The reaction Si-H + HCl → Si-Cl + H2 of one molecule with one Si-H bond in SiN:H (Si-rich, amorphous, H content 13 at.%, model Si52N56H16) (for a single site chosen for its low-energy transition state, bond length 1.48 Å, the Si under attack bound to 1 H and 3 N and the departing H to 1 Si) was studied in PBE0-D3(BJ) on r²SCAN+rVV10 geometries (remark: not checked against measurements; the glass is a bond-switching model), where its E(pre-reaction complex) − E(empty glass) − E(free molecule) equals -0.41 eV.
The reaction Si-O + CH3OH → Si-OCH3 + H-O of one molecule with one Si-O bond in Si40O40N18C10H14 model of amorphous SiOCN with 11 at.% hydrogen (single 1.63 Å bond picked for low TS energy, attacked Si 4-fold coordinated by O, leaving O 2-fold coordinated by Si, bond angle at that O 156°) was studied in r²SCAN on r²SCAN+rVV10 geometries (remark: not checked against measurements; the glass is a bond-switching model), where its E(pre-reaction complex) − E(empty glass) − E(free molecule) equals -0.45 eV.
The reaction Si-O + H2 → Si-H + H-O of one molecule with one Si-O bond in Hf2Si2O5N2 glass (at one 1.59 Å bond picked as typical, with the attacked Si bonded to 2 O and 2 N, and the leaving O to 1 Si and 1 Hf at an angle of 171° to the bond) was studied in r²SCAN+rVV10 (remark: not checked against measurements; a learned potential made the glass; the search is unsure in glasses with a metal), where its E(pre-reaction complex) − E(empty glass) − E(free molecule) equals -0.29 eV.
Within rev-vdW-DF2 on r²SCAN+rVV10 geometries, the reaction Si-O + HCl → Si-Cl + H-O of one molecule with one Si-O bond in borophosphosilicate glass with three B and two P to 14 Si (modelled as Si28B6P4O75) (at one 1.6 Å bond picked for a low product, with the attacked Si bonded to 4 O, and the leaving O to 1 B and 1 Si at an angle of 140° to the bond) (remark: not checked against measurements; the glass is a bond-switching model) is found to have an E(pre-reaction complex) − E(empty glass) − E(free molecule) of -0.30 eV.
Within r²SCAN on r²SCAN+rVV10 geometries, the reaction As-Se + H2 → As-H + H-Se of one molecule with one As-Se bond in amorphous As2Se3 (at one 2.52 Å bond picked for a low product, with the attacked As bonded to 3 Se, and the leaving Se to 2 As at an angle of 87° to the bond) (remark: not checked against measurements; a learned potential made the glass) is found to have an E(pre-reaction complex) − E(empty glass) − E(free molecule) of 0.13 eV.
The reaction Ge-Se + HCl → Ge-Cl + H-Se of one molecule with one Ge-Se bond in GeSe2 glass (scission of a representative 2.36 Å bond, with 4 Se around the attacked germanium and 2 Ge subtending 102° at the leaving selenium) was studied in r²SCAN+rVV10 (remark: not checked against measurements; a learned potential made the glass), where its E(pre-reaction complex) − E(empty glass) − E(free molecule) equals 0.44 eV.